Simulation summary

Crystal & Case & Functional & Shortest bond from adsorbate Si to surface Co [Å] & Shortest bond from adsorbate H to surface Co [Å] & Longest Si-H bond length within the adsorbate [Å] \\
\hline
SiH$_4$ on Co/Si-terminated CoSi(100) with 4.3 preadsorbed PF$_3$ per nm² & 1.17 nm² cell & rev-vdW-DF2 & 2.41 & 1.52 & 1.72 \\